DFT results

Compound & Space group & Method & Formation energy [eV per atom] \\
\hline
MoNb$_2$Se$_3$Te$_3$ & No. 156 & r2SCAN+rVV10 & -0.60 \\
intermetallic MnPd$_3$Zn$_4$ & No. 123 & MACE-MPA-0 (machine-learned potential) & -0.41 \\
LiRuC2O6 & R-3 & DFT-PBEsol & -1.40 \\
intermetallic Cu$_5$Sn & No. 155 & DFT-r2SCAN & 0.05 \\